First-principles data

Ga$_{3}$Al$_{3}$Sb$_{3}$BiAs$_{2}$ (Cm, no. 8); GGA-PBE; GaAlSbBi–GaAlSbAs mixing energy (R3m endmembers as reference) -0.639 meV/atom